DFT results

- VIr<sub>3</sub>In<sub>2</sub> (space group #123), (110) facet, 4.1 Å thick film: PBEsol WF 4.55 eV